Within binary-encounter-Bethe (BEB) theory on Hartree-Fock orbitals with an ωB97M-V threshold, gaseous NbCl4(NHMe) (name: tetrachloro(methylamido)niobium) (remark: not checked against measurements; Hartree-Fock's electronic state may differ from DFT's) is found to have a total EI cross section (12 eV) of 0.237 Å², a total EI cross section (15 eV) of 2.00 Å², a total EI cross section (20 eV) of 6.88 Å², a total EI cross section (30 eV) of 13.6 Å², a total EI cross section (50 eV) of 19.2 Å² and a total EI cross section (70 eV) of 20.4 Å².
gaseous BF3(py) (name: trifluoro(pyridine)boron) was studied in binary-encounter-Bethe (BEB) theory on Hartree-Fock orbitals with an ωB97M-V threshold (remark: not checked against measurements), where its total EI cross section (12 eV) equals 0.131 Å², its total EI cross section (15 eV) equals 0.757 Å², its total EI cross section (20 eV) equals 2.75 Å², its total EI cross section (30 eV) equals 7.34 Å², its total EI cross section (50 eV) equals 12.2 Å² and its total EI cross section (70 eV) equals 14.0 Å².
gaseous IrF3(OH) (name: trifluoro(hydroxo)iridium) was studied in binary-encounter-Bethe (BEB) theory on Hartree-Fock orbitals with an ωB97M-V threshold (remark: not checked against measurements; its ionization threshold is unsure; Hartree-Fock's electronic state may differ from DFT's), where its total EI cross section (12 eV) equals 0.0139 Å², its total EI cross section (15 eV) equals 0.127 Å², its total EI cross section (20 eV) equals 0.967 Å², its total EI cross section (30 eV) equals 3.54 Å², its total EI cross section (50 eV) equals 6.43 Å² and its total EI cross section (70 eV) equals 7.66 Å².
gaseous RuF2Cl2 (name: dichlorodifluororuthenium) was studied in binary-encounter-Bethe (BEB) theory on Hartree-Fock orbitals with an ωB97M-V threshold (remark: not checked against measurements; Hartree-Fock's electronic state may differ from DFT's; a ground state's spin is unsure), where its total EI cross section (12 eV) equals 0.0619 Å², its total EI cross section (15 eV) equals 0.609 Å², its total EI cross section (20 eV) equals 2.61 Å², its total EI cross section (30 eV) equals 6.26 Å², its total EI cross section (50 eV) equals 9.77 Å² and its total EI cross section (70 eV) equals 10.9 Å².
gaseous GaOF (name: fluorooxogallium) was studied in binary-encounter-Bethe (BEB) theory on Hartree-Fock orbitals with an ωB97M-V threshold (remark: not checked against measurements), where its total EI cross section (12 eV) equals 0.197 Å², its total EI cross section (15 eV) equals 0.742 Å², its total EI cross section (20 eV) equals 1.67 Å², its total EI cross section (30 eV) equals 3.19 Å², its total EI cross section (50 eV) equals 4.71 Å² and its total EI cross section (70 eV) equals 5.29 Å².
Within binary-encounter-Bethe (BEB) theory on Hartree-Fock orbitals with an ωB97M-V threshold, gaseous Si(NCO)4 (name: tetrakis(isocyanato)silane) (remark: not checked against measurements) is found to have a total EI cross section (12 eV) of 0.140 Å², a total EI cross section (15 eV) of 1.09 Å², a total EI cross section (20 eV) of 3.49 Å², a total EI cross section (30 eV) of 8.97 Å², a total EI cross section (50 eV) of 14.7 Å² and a total EI cross section (70 eV) of 16.8 Å².
Within binary-encounter-Bethe (BEB) theory on Hartree-Fock orbitals with an ωB97M-V threshold, gaseous SnMe(OH)3 (name: trihydroxo(methyl)tin) (remark: not checked against measurements) is found to have a total EI cross section (12 eV) of 0.111 Å², a total EI cross section (15 eV) of 0.714 Å², a total EI cross section (20 eV) of 2.89 Å², a total EI cross section (30 eV) of 6.55 Å², a total EI cross section (50 eV) of 9.91 Å² and a total EI cross section (70 eV) of 10.9 Å².
Within binary-encounter-Bethe (BEB) theory on Hartree-Fock orbitals with an ωB97M-V threshold, gaseous CuBr2 (name: copper dibromide) (remark: not checked against measurements; Hartree-Fock's electronic state may differ from DFT's) is found to have a total EI cross section (12 eV) of 0.672 Å², a total EI cross section (15 eV) of 2.58 Å², a total EI cross section (20 eV) of 5.33 Å², a total EI cross section (30 eV) of 8.50 Å², a total EI cross section (50 eV) of 10.7 Å² and a total EI cross section (70 eV) of 10.9 Å².